1. RhBiSe (#198), P = 1.5 GPa: r2SCAN lowest photon energy hν with α ≥ 10 μm⁻¹ 1.052 eV, R(589 nm) 52.42 %, refractive index at 589 nm 4.034, k (589 nm) 2.928, refractive index at 193 nm 1.204, k (193 nm) 1.629
2. Au2GaAsSe4 (#82), at the lattice parameters of Ag2GaAsSe4: HSE06 lowest photon energy hν with α ≥ 10 μm⁻¹ 1.594 eV, R(589 nm) 35.41 %, refractive index at 589 nm 3.400, k (589 nm) 1.302, refractive index at 193 nm 2.149, k (193 nm) 1.609
3. CsKGe2Sb2 (#156): SCAN0 lowest photon energy hν with α ≥ 10 μm⁻¹ 2.323 eV, R(589 nm) 32.36 %, refractive index at 589 nm 3.627, k (589 nm) 0.203, refractive index at 193 nm 1.231, k (193 nm) 2.363
4. Ga2GeO5 (#63): r2SCAN lowest photon energy hν with α ≥ 10 μm⁻¹ 4.837 eV, R(589 nm) 9.911 %, refractive index at 589 nm 1.919, k (589 nm) 0.000, refractive index at 193 nm 2.192, k (193 nm) 0.383
5. CaBeZn2S4 (I-42m): PBEsol lowest photon energy hν with α ≥ 10 μm⁻¹ 3.398 eV, R(589 nm) 20.73 %, refractive index at 589 nm 2.672, k (589 nm) 0.001, refractive index at 193 nm 2.007, k (193 nm) 1.658
6. Na2ScBiSe2S2 (#10), +1.5% (001) biaxial strain: v2-sregTM lowest photon energy hν with α ≥ 10 μm⁻¹ 2.464 eV, R(589 nm) 30.38 %, refractive index at 589 nm 3.456, k (589 nm) 0.012, refractive index at 193 nm 1.054, k (193 nm) 1.367
7. double perovskite Sr2AlTaO6 (Fm-3m), -2% uniaxial strain along [110]: PBEsol lowest photon energy hν with α ≥ 10 μm⁻¹ 4.437 eV, R(589 nm) 13.78 %, refractive index at 589 nm 2.180, k (589 nm) 0.000, refractive index at 193 nm 1.986, k (193 nm) 0.563
8. CsTlSe (#129): HSE06 lowest photon energy hν with α ≥ 10 μm⁻¹ 3.036 eV, R(589 nm) 22.02 %, refractive index at 589 nm 2.740, k (589 nm) 0.259, refractive index at 193 nm 0.966, k (193 nm) 1.011
9. WPb3S4Se4 (#160): PBEsol lowest photon energy hν with α ≥ 10 μm⁻¹ 0.676 eV, R(589 nm) 38.26 %, refractive index at 589 nm 3.146, k (589 nm) 1.787, refractive index at 193 nm 1.340, k (193 nm) 1.924
10. CuCNSe (#186), at the lattice parameters of CuCNS: TPSSh lowest photon energy hν with α ≥ 10 μm⁻¹ 3.913 eV, R(589 nm) 16.37 %, refractive index at 589 nm 2.359, k (589 nm) 0.000, refractive index at 193 nm 1.736, k (193 nm) 1.307
11. NpCl3 (#176), +0.5% uniaxial deformation along [0001]: HSE06 lowest photon energy hν with α ≥ 10 μm⁻¹ 3.292 eV, R(589 nm) 15.52 %, refractive index at 589 nm 2.300, k (589 nm) 0.000, refractive index at 193 nm 2.281, k (193 nm) 0.320
12. BeCaO2 (#122), +0.5% (001) biaxial strain: r2SCAN lowest photon energy hν with α ≥ 10 μm⁻¹ 6.213 eV, R(589 nm) 9.220 %, refractive index at 589 nm 1.872, k (589 nm) 0.000, refractive index at 193 nm 2.585, k (193 nm) 0.345